At the rev-vdW-DF2//r2SCAN+rVV10 level, GaMe3 adsorbed on α-cristobalite SiO2(101) with 4.9 Cl per nm² (coverage 0.61 per nm², reacted: split into GaC2H6Cl (with Cl from the surface, unbound) and CH3 (on Si), 1 Ga-C bond opened) (remark: not checked against measurements; other products may be lower) shows an E_ads for reactive adsorption from the gas phase (negative if exothermic) of -1.14 eV.